Calculated properties

Calculations on La<sub>5</sub>GaSe<sub>4</sub> (I4/m, No. 87) with HISS yield a calculated band gap of 0.00 eV.

Calculations on the (110) surface of V2WFe (Fm-3m) (10.4 Å film) with DFT (PBEsol) yield a calculated band gap of 0.00 eV.

With N12, we obtain for the (1 0 0) surface of lanthanum ytterbium oxide (LaYbO<sub>3</sub>) (Pnma, No. 62) (12.0 Å film) (remark: 4f levels left out) a calculated band gap of 3.20 eV.

Calculations on Ba3In4Ge2 (C2/m) with HSE06 hybrid DFT yield a calculated band gap of 0.00 eV.

Calculations on Ir<sub>3</sub>Si<sub>2</sub> (P-3m1, No. 164) with HSE06 hybrid DFT yield a calculated band gap of 0.00 eV.

Calculations on a (10-10)-oriented LuCuIn surface (P-62m, No. 189) (18.9 Å film) with HSE06 hybrid DFT yield a calculated band gap of 0.00 eV.

Calculations on the (11-20) surface of Ir2CoPt (R3m) (4.0 Å film) with HISS yield a calculated band gap of 0.00 eV.

With vdW-DF3-opt2, we obtain for a (0 0 1)-oriented CaIrP surface (P2<sub>1</sub>3, No. 198) (12.3 Å film) a calculated band gap of 0.00 eV.